DFT results

cobalt titanium silicide (CoTi2Si2) (P4/mbm) | DFT (r2SCAN) | heat of formation: -0.7 eV/atom
intermetallic Au2Ag (I4/mmm), (001) facet, 6.1 Å thick film | SevenNet-0 (machine-learned potential) | surface energy: 0.7 J m-2
intermetallic ScPt4Au (F-43m) | hybrid DFT (HSE06) | heat of formation: -0.7 eV/atom
hafnium zinc carbide (Hf2ZnC) (R-3m), (11-20) facet, 6.5 Å thick film | PET-MAD-S 1.6 (machine-learned potential) | surface energy: 2.4 J m-2
cobalt silicide (Co5Si) (P4/mmm), (110) facet, 5.4 Å thick film | DFT (PBEsol) | magnetic moment: 1.1 μB/atom
sodium actinium telluride (NaAcTe2) (R-3m), (11-20) facet, 7.1 Å thick film | DFT (PBEsol) | ionisation energy: 4.1 eV
ordered CdSe0.5Te0.5 (P4/nmm), (100) facet, 4.2 Å thick film | SCAN+rVV10 | calculated minimum direct band gap: 0.866 eV
TaMoN (P4/nmm), Nb substituting for Ta, 1 in 8 | DFT (r2SCAN) | DOS within ~0.4 eV of EF: 0.264 states/eV per atom
NbRu2Fe (P4/mmm), (110) surface, 8.8 Å film | hybrid DFT (HSE06) | E_vac − EF: 4.6 eV
intermetallic VRh4Pt4 (I4/mmm) | r2SCAN+SOC (remark: doubtful: it includes the strain energy of another functional's geometry) | heat of formation: -0.3 eV/atom
W8Ge2GaSi13 (Cm), middle pair | mBEEF (remark: doubtful: it includes the strain energy of another functional's geometry) | defect–defect interaction energy (negative if attractive): 0.317 eV
Ag2BrCl3 (Pm), sheet, 3 layers | HSE06+D3(BJ) | calculated energy band gap: 0.0 eV
rubidium scandium mercury bromide (RbScHgBr6) (P312), (11-20) facet, 14.1 Å thick film | DFT (PBEsol) | surface energy: 0.1 J m-2
ordered In0.25Al0.75P0.5As0.5 (Amm2), neutral V_As center (next to 4 Al), 32-site supercell, all Δμ = 0 relative to the elemental phases | hybrid DFT (HSE06) (remark: doubtful: it includes the strain energy of another functional's geometry) | energy of formation: 4.8 eV
titanium platinum germanide (TiPtGe2) (Pmc21) | DFT (PBEsol) | heat of formation: -0.5 eV/atom
kutnahorite (CaMnC2O6), Bi_Ca center, site fraction 1/4 | HSEsol | calculated largest energy gap near the Fermi level: 2.777 eV | calculated ε(lowest unoccupied) − ε(highest occupied): 0.702 eV | total spin magnetic moment of the cell: 19 μ_B | maximum local spin moment: 4.607 μ_B
ordered Mo0.5W0.5Rh2 (P-1) | BEEF-vdW (remark: doubtful: it includes the strain energy of another functional's geometry) | mixing energy relative to MoRh2 and WRh2 in the Cmcm structure: -0.179 meV per atom
intermetallic Mg3Y2 (P4/mmm) | DFT (r2SCAN) | volume per atom: 27 A^3/atom
intermetallic MnCoPtAl (F-43m), neutral Al_Mn center, 32-site supercell | N12 | DOS within ~0.4 eV of EF: 0.383 states/eV per atom | spin polarization near EF: 10.59 % | total spin magnetic moment of the cell: 35.99 μ_B | maximum local spin moment: 3.362 μ_B
copper molybdenum oxide (Cu3Mo2O9) (P-1), H_O center (site 3 of 9), site fraction 1/18 | DFT (r2SCAN) (remark: doubtful) | total spin magnetic moment of the cell: 5 μ_B
tin zinc oxide (Sn3ZnO4) (Amm2), nanosheet, 3-layer slab | rVV10 (remark: doubtful) | ionisation energy: 4.3 eV
W2S3Se (P3m1), P substituting for Se, 1 in 4 | DFT (r2SCAN) | calculated largest energy gap near the Fermi level: 0.583 eV | calculated ε(lowest unoccupied) − ε(highest occupied): 0.000 eV
yttrium aluminum oxide (Y3AlO6) (R-3), neutral Li_i center, 40-site supercell, all Δμ = 0 relative to the elemental phases | AM05 (remark: doubtful: it includes the strain energy of another functional's geometry) | energy of formation: 1.9 eV
magnesium iron cobalt oxide (MgFeCo3O8) (R-3m), neutral V_O center (4-fold site), 26-site supercell, all Δμ = 0 relative to the elemental phases | DFT (PBEsol) | energy of formation: 3.0 eV